Calculations on AlMe2Cl adsorbed on diamond(111), with one H on each top C atom (molecular adsorbate, areal density 1.14 nm⁻²) with r²SCAN+rVV10 (remark: not checked against measurements) yield an E(adsorbate/surface) − E(surface) − ½E([AlMe2Cl]2) of 0.26 eV. With LAK, we obtain for La<sub>3</sub>Ru<sub>8</sub>B<sub>6</sub> (space group Fmmm) (structure optimized with r2SCAN, axes chosen so that c > b > a) a G/A (ballistic) across (001) of 0.382 ×10¹⁵ S/m², a G/A (ballistic) across (100) of 0.560 ×10¹⁵ S/m², a G/A (ballistic) across (010) of 0.382 ×10¹⁵ S/m², a G/A (ballistic) across (110) of 0.536 ×10¹⁵ S/m², a G/A (ballistic) across (101) of 0.553 ×10¹⁵ S/m² and a G/A (ballistic) across (011) of 0.411 ×10¹⁵ S/m². With transition-state theory on HSE06-D3(BJ)//r²SCAN+rVV10, we obtain for the reaction O-[C3H9Si]* + Mo(NtBu)2(NMe2)2 → O-Mo(NtBu)2(NMe2)* + [C3H9Si]NMe2 (Mo(NtBu)2(NMe2)2 = bis(tert-butylimido)bis(dimethylamido)molybdenum) at a full inhibitor layer of (dimethylamino)trimethylsilane (bound by SiMe3(NMe2) + H* → SiC3H9* + C2H7N; 2.7 per nm²) on amorphous Al2O3 with 7.2 OH per nm² (1.11 nm² cell, gas at 10 Pa) (remark: not checked against measurements; crowded by its periodic images; one patch of a glass that a learned potential made; the slab has a lower form; with estimated vibrations) a base-10 logarithm of the per-site net rate in s⁻¹ at 150 °C, assuming no competing reactions of -23.7, a base-10 logarithm of the per-site net rate in s⁻¹ at 250 °C, assuming no competing reactions of -20.2 and a base-10 logarithm of the per-site net rate in s⁻¹ at 350 °C, assuming no competing reactions of -17.9. With HISS + one-dimensional multiphonon theory with HSE06 coupling, we obtain for substitutional palladium in Si (silicon) (N↑ − N↓ equivalent to 1 μB at q = +1 and 0 μB at q = 0) (remark: the spin is unsure; a lower electronic state was found; the carrier changes its orbital on the way; such values missed their lab check badly, and real capture can be far faster) a direct multiphonon hole capture cross-section at 300 K, charge state 0 of 4.7e-16 cm². Calculations on the etch step (*Ge)(*GeH)2GeF + H2O(g) → (*Ge)(*GeH)GeF(OH) + *GeH2 (H2O breaking the Ge-Ge chain bond) on H-covered Ge(110) with one adatom bound to each topmost Ge (simulation box with 1.36 nm² in-plane area) with transition-state theory on RPBE//r²SCAN+rVV10 (remark: r2SCAN+rVV10 missed its lab check on barriers) yield a base-10 logarithm of the reaction rate in s⁻¹ per unoccupied site, starting from the gaseous reactant at 1 Torr and 25 °C of -33.7, a base-10 logarithm of the reaction rate in s⁻¹ per unoccupied site, starting from the gaseous reactant at 1 Torr and 250 °C of -18.2 and a base-10 logarithm of the reaction rate in s⁻¹ per unoccupied site, starting from the gaseous reactant at 1 Torr and 600 °C of -9.8. With DFT-HSE06, we obtain for the oxygen self-interstitial in A-type lanthanum(III) oxide (charge +1, spin 1/2, about Ci symmetry, nucleus: La with 7 O at 2.37 to 2.75 Å, 4.11 Å from the atom with the most spin, mean of 2 alike) (remark: this charge is never the stable one; the isotropic part lacks core polarization) an A<sub>iso</sub>(¹³⁹La) of 1.13 MHz and an axial component T of the ¹³⁹La A-tensor (A∥ = a<sub>iso</sub> + 2T) of 0.47 MHz. With transition-state theory on HSE06-D3(BJ)//r²SCAN+rVV10, we obtain for the reaction O-H* + HfCl4 → O-HfCl3* + HCl at a full inhibitor layer of benzotriazole (bound by benzotriazole + OH* → C6H4N3* + H2O; 2.1 per nm²), less one molecule per cell, on a-SiO<sub>2</sub> (4.1 OH/nm²) (1.45 nm² periodic slab, gas held at 10 Pa) (remark: not checked against measurements; one patch of a glass that a learned potential made; the reference layer relaxed to a lower form; the slab has a lower form; with estimated vibrations) a base-10 logarithm of the per-site net rate in s⁻¹ at 150 °C, assuming no competing reactions of -1.8, a base-10 logarithm of the per-site net rate in s⁻¹ at 250 °C, assuming no competing reactions of 0.9 and a base-10 logarithm of the per-site net rate in s⁻¹ at 350 °C, assuming no competing reactions of 1.3. Calculations on the gas-phase reaction Al(Me-amd)I2 → Al(Me-amd)I + I (Me-amd: N,N'-dimethylacetamidinate) with rev-vdW-DF2//PBE0-D3(BJ) (remark: not checked against measurements) yield a ΔH<sub>rxn</sub> at 298 K of 338.5 kJ/mol. With BEEF-vdW on rev-vdW-DF2 geometries, we obtain for an ordered monolayer of the thiol C6H5F9S (R-SH → RS* + ½ H2, R = 1H,1H,2H,2H-perfluorohexyl) on bare W(110) (2.83 molecules per nm², 1 per cell) (remark: this kind of calculation missed its lab check; such changes were mostly too negative) a work function change upon coating of -0.13 eV. With a collision-limit estimate on ωB97M-V//PBE0-D3(BJ), we obtain for the gas-phase reaction [GaH]2 → 2 GaH (remark: not checked against measurements) a log10 of an upper bound on the high-pressure rate constant in s⁻¹ at 200 °C of 3.9, a log10 of an upper bound on the high-pressure rate constant in s⁻¹ at 300 °C of 6.0 and a log10 of an upper bound on the high-pressure rate constant in s⁻¹ at 400 °C of 7.4. With r²SCAN+rVV10 on rescaled r²SCAN geometries, we obtain for O at a vacancy trap site in Hf (hafnium) (space group P6<sub>3</sub>/mmc) (remark: not checked against measurements; a site further from the vacancy may bind it more) a log10 of the vacancy-to-host-atom ratio at which half of the oxygen is trapped at 100 °C of -1.6, a log10 of the vacancy-to-host-atom ratio at which half of the oxygen is trapped at 400 °C of -1.3 and a log10 of the vacancy-to-host-atom ratio at which half of the oxygen is trapped at 800 °C of -1.1. With PBEsol + Boltzmann transport with a constant mean free path, we obtain for YCoAl<sub>2</sub> (space group Cmcm) (after r2SCAN structural relaxation, unit cell with a < c < b) (remark: not checked against measurements) a transverse orbital magnetoresistance Δρ/ρ at Bλ = 100 T nm (averaged over three axes) of 1.7 %, a transverse orbital magnetoresistance Δρ/ρ at Bλ = 1000 T nm (averaged over three axes) of 38 %, a three-axis-averaged longitudinal orbital magnetoresistance at Bλ = 100 T·nm of 0.58 % and a three-axis-averaged longitudinal orbital magnetoresistance at Bλ = 1000 T·nm of 14 %. With HSE06+rVV10 on r²SCAN+rVV10 geometries, we obtain for single Ag atom on freestanding 1T-TiS<sub>2</sub> monolayer with two S vacancies at nearest sites on opposite faces (remark: not checked against measurements; the empty opening is metastable) an out-of-plane migration barrier through the layer from the landing site of 1.21 eV. Calculations on an unsupported w-AlN(11-20) film (P6_3mc, 16 cation layers) (unpassivated) with r²SCAN+rVV10 (remark: not checked against measurements) yield an interlayer spacing between cation layers 1 and 2 (numbered from the surface, averaged over both faces) of 1.318 angstrom, an interlayer spacing between cation layers 2 and 3 (numbered from the surface, averaged over both faces) of 1.611 angstrom, an interlayer spacing between cation layers 3 and 4 (numbered from the surface, averaged over both faces) of 1.536 angstrom, an interlayer spacing between cation layers 4 and 5 (numbered from the surface, averaged over both faces) of 1.556 angstrom, an interlayer spacing between cation layers 5 and 6 (numbered from the surface, averaged over both faces) of 1.550 angstrom and an interlayer spacing between cation layers 6 and 7 (numbered from the surface, averaged over both faces) of 1.552 angstrom. With PBEsol on rescaled r²SCAN geometries, we obtain for diffusion of interstitial boron in NiAl (nickel monoaluminide) (space group Pm-3m) (remark: not checked against measurements; one hop wasn't confirmed by a DFT saddle, so a barrier may be higher; a lower path may have been missed) a migration barrier for 3D diffusion without ZPE correction of 0.16 eV and a migration energy E<sub>m</sub> for three-dimensional diffusion including r2SCAN ZPE of 0.13 eV. With B2GP-PLYP-D3(BJ)//ωB97X-D3(BJ), we obtain for the gas-phase dissociative ionization e⁻ + Ru(Me-amd)(CO) → Ru(CO)⁺ + Me-amd + 2 e⁻ (Me-amd: N,N'-dimethylacetamidinato) (remark: not checked against measurements) a thermochemical onset at 0 K of 11.31 eV. With optB88-vdW//rev-vdW-DF2, we obtain for the MoO<sub>2</sub>Br/Mo(321) adsorption system (remark: the same calculation in rev-vdW-DF2 missed its lab check on binding energies; some starts fell apart, so it may be short-lived) a ΔG<sub>ads</sub> (harmonic approximation, 200 °C, 10 Pa) of -5.26 eV, a ΔG<sub>ads</sub> (harmonic approximation, 300 °C, 10 Pa) of -4.95 eV and a ΔG<sub>ads</sub> (harmonic approximation, 400 °C, 10 Pa) of -4.65 eV. With HSE06 on r²SCAN geometries, we obtain for a Zn atom (neighbours O at 1.96, 1.96, 2.08 and 2.20 Å; H at 1.75 Å; nearest metal Ga at 2.84 Å; 1.75 Å from the defect) at an O vacancy holding two H (charge +1; as two H on metals; the missing O was bonded to 1 Ga and 2 Zn; nearest metals Zn at 1.7 Å, Zn at 2.6 Å, Ga at 3.5 Å, Zn at 3.5 Å and Zn at 3.5 Å) in glassy InGaZnO<sub>4</sub> (remark: a learned potential made the glass; this form is never the stable one in HSE06) a spin-up minus spin-down s-electron count in the atomic PAW sphere of 0.010 electrons, a p-orbital spin population in the atom's PAW sphere of 0.027 electrons and a n<sub>d</sub>↑ − n<sub>d</sub>↓ in the atom's PAW sphere of 0.031 electrons. Calculations on splitting of chemisorbed CH<sub>2</sub>CH into adsorbed CH<sub>2</sub>C and a hydrogen adatom on Si-terminated WSi<sub>2</sub>(112) with the tetragonal structure with rev-vdW-DF2 (remark: the barrier may be too low, as DFT didn't follow the whole path) yield a d<sub>TS</sub>(C-H), breaking bond of 1.65 angstrom, a rigid-slab imaginary frequency at the first-order saddle point, given as a positive number of 822 1/cm, a net QTAIM charge on the adsorbate in the transition state of -1.83 e and a zero-point vibrational energy correction to the forward reaction barrier of -0.16 eV. Calculations on anatase TiO<sub>2</sub>:Al,Sb (1 Al and 1 Sb at Ti sites, 8-formula-unit cell) (lowest-energy config. found, stress = 0, SG P-42m, ideal anatase axes, a ≤ b, single domain, const. strain, T = 0 K) with r²SCAN+rVV10 with PBEsol's Born charges and ε∞ (remark: this method missed its lab check) yield a large-signal permittivity along b over ±1 MV/cm of 37.3, a change in polarization along b on applying 1 MV/cm of 3.22 μC/cm² and an ESD at 1 MV/cm along b of 1.60 J/cm³. Calculations on the gas-phase dissociation S2F10 → SF5 + SF5 (parent molecule: disulfur decafluoride) with B2GP-PLYP-D3(BJ)//ωB97X-D3(BJ) (remark: not checked against measurements) yield a bond dissociation energy D_0 of 1.51 eV. Calculations on copper substituting for silicon in 4H-silicon carbide (space group P6<sub>3</sub>mc) (hexagonal Si site, spin moment 1 μB in charge state -2 and 0 μB in charge state -3) with HISS (remark: such values missed their lab check) yield an E(q = -2, R<sub>eq</sub> of q = -3) − E(q = -2, R<sub>eq</sub> of q = -2) of 0.29 eV, a HR factor, q = -2, starting at the q = -3 geometry of 3.3, an effective phonon frequency ħΩ for charge state -2 in the -2/-3 configuration coordinate diagram of 78 meV, an E(q = -3, R<sub>eq</sub> of q = -2) − E(q = -3, R<sub>eq</sub> of q = -3) of 0.29 eV, a HR factor, q = -3, starting at the q = -2 geometry of 3.3 and an effective phonon frequency ħΩ for charge state -3 in the -2/-3 configuration coordinate diagram of 79 meV. With r²SCAN+rVV10, we obtain for a surface O atom (bonded to 2 Zr, and to Si of the adsorbate; 0.1 Å above the adsorbate-free surface's top heavy atom) beside reacted SiH4 (split into SiH3 (on O) and H (on Zr)) on bare, unpassivated (-111) surface of the monoclinic polymorph of ZrO<sub>2</sub> (coverage = 0.75/nm2) (remark: other products may be lower) a shortest O–Zr bond length of 2.12 angstrom, a distance from O to its farthest bonded Zr neighbor of 2.25 angstrom and a substrate–adsorbate bond distance d(O–Si) of 1.65 angstrom. Calculations on strontium substituting for hafnium in monoclinic hafnium dioxide (using elemental reference phases for the atomic chemical potentials) with rev-vdW-DF2 with HSE06 band edges (remark: not checked against measurements) yield an E<sub>form</sub> (E<sub>F</sub> at midgap) of 4.33 eV and a q minimizing the formation energy E<sub>f</sub>(q) at E<sub>F</sub> = E<sub>g</sub>/2 above the VBM of -2 e. With RPBE-D3(0) on r²SCAN+rVV10 geometries, we obtain for one C atom on free-standing monolayer h-BN with a divacancy (remark: r2SCAN+rVV10 missed the one such barrier measured; only between two bound sites, not for getting free; the top is a crossing of two spin states, not a saddle; partly strain, at r2SCAN+rVV10's lattice constant) a sheet-crossing barrier E<sub>b</sub> referenced to the landing site of 0.90 eV. With HSE06 on r²SCAN+rVV10 geometries, we obtain for an unsupported w-GaN(0001) film (P6_3mc, 2 cation layers) (2×2 surface unit cell, area 35 Å², 3 F⁻ added to the positively charged face and an equal number of H⁺ to the negatively charged face) (remark: not checked against measurements; sensitive to the arrangement of H) a vacuum-level shift on going from the negatively to the positively polarised face of 3.00 eV. Calculations on the gas-phase dissociative ionization e⁻ + TaO2H → TaO2 + H⁺ + 2 e⁻ with CCSD(T)//ωB97X-D3(BJ) (remark: not checked against measurements) yield a thermochemical onset at 0 K of 16.63 eV. With r²SCAN+rVV10//PBE0-D3(BJ), we obtain for the gas-phase reaction cyclo[CH2CH2CH2CH2CH2CH2CH2CH2] → cyclo[CH2CH2CH2CH2CH2CH2CH2CH] + H a ΔH<sub>rxn</sub> at 298 K of 366.6 kJ/mol. With HSE06 on r²SCAN+rVV10 geometries, we obtain for polar orthorhombic ZrO<sub>2</sub> (space group 29) with a cation-site Si fraction of 6.25% (ε = -1% (biaxial), (111) film, Zr<sub>30</sub>Si<sub>2</sub>O<sub>64</sub> SQS supercell, uniform P reversal, oxygen moving across the cation planes via a Pbcm structure) a calculated VBM–CBM gap (at the transition state) of 5.4 eV. Calculations on a two-atom system of uncharged Cr and Se in free space (head-on impact, CM-frame energies, lowest electronic state obtained) with scalar-relativistic Hartree-Fock (remark: not checked against measurements) yield an internuclear separation at closest approach for E = 1000 eV of 0.548 angstrom and an internuclear separation at closest approach for E = 3000 eV of 0.3844 angstrom. Calculations on monoclinic P21/c HfO<sub>2</sub> co-doped with Gd (12.5%) and Nb (12.5%) on the cation sublattice (stress-free, Hf<sub>24</sub>Gd<sub>4</sub>Nb<sub>4</sub>O<sub>64</sub> SQS supercell, one configuration) with r²SCAN+rVV10 yield an ECN of O of 3.3 and a mean bond length of oxygen atoms of 2.128 angstrom. Calculations on the surface reaction CH<sub>2</sub>C(CH)OH_ads → CH<sub>2</sub>C(CH)O_ads + H_ads on single-crystal Ru(10-15) with harmonic transition-state theory on rev-vdW-DF2 (remark: this method missed its lab check on barriers) yield a log10 k<sub>fwd</sub> (s⁻¹) at 200 °C of 10.4, a log10 k<sub>fwd</sub> (s⁻¹) at 300 °C of 10.9, a log10 k<sub>fwd</sub> (s⁻¹) at 400 °C of 11.2 and a log10 k<sub>b</sub> (s⁻¹ per site, unit coverages) at 300 °C of 2.4.